## monoclinic Cd₄BeMgSe₂Te₄ (C2)
DFT (PBEsol) results
mean distance from Be to its 4 nearest neighbours: 2.368 Å
mean distance from Mg to its 4 nearest neighbours: 2.716 Å

## Mg3Be2CdTe6 (Cm)
DFT (r2SCAN) results
mean distance from Be to its 4 nearest neighbours: 2.512 Å
mean distance from Mg to its 4 nearest neighbours: 2.788 Å

## monoclinic CdZnBeS₂Se (P2₁)
DFT (r2SCAN) results
mean distance from Be to its 4 nearest neighbours: 2.160 Å
mean distance from Zn to its 4 nearest neighbours: 2.366 Å